DFT results

At the r2SCAN+rVV10//rev-vdW-DF2 level, SiH$_3$N(CH$_3$)$_2$* → N(CH$_3$)$_2$* + SiH$_3$* on Cl-precovered, Si-terminated NbSi$_2$(10-12) (9.1 Cl/nm²) (1.53 nm² of surface per periodic cell) (remark: the same calculation in rev-vdW-DF2 missed its lab check on clean surfaces' barriers; the surface itself rearranges; an adsorbed state may be short-lived; the layer has a lower arrangement that the search missed; the layer rearranges into a higher form than its reference, and a lower one may exist; the search may have missed a lower arrangement of the layer; may include a further rebuilding of the surface) shows an activation barrier relative to the adsorbed reactant of 1.34 eV.